Simulation summary

Calculations on double perovskite Ba2CaO6Re (Fm-3m, #225) with hybrid DFT (HSE06) yield an electronic DOS in a window of about ±0.4 eV centered on the Fermi energy of 0.428 states/eV per atom.